DFT results

* monoclinic IrMnZn4 in C2/m, No. 12, uniaxial strain ε = +1.5% along [100]: r2SCAN distance from manganese to the furthest atom in its first coordination sphere 2.813 Å, average strain perpendicular to the loading direction -0.414 %